Calculated properties

| formula | symmetry | theory | remark | mixing enthalpy with respect to Amm2 In3Ga5As8 and Amm2 In3Al5As8 [meV atom⁻¹] |
|---|---|---|---|---|
| Al4As8GaIn3 | No. 38 | GGA-PBEsol | doubtful: it includes the strain energy of another functional's geometry | 0.059 |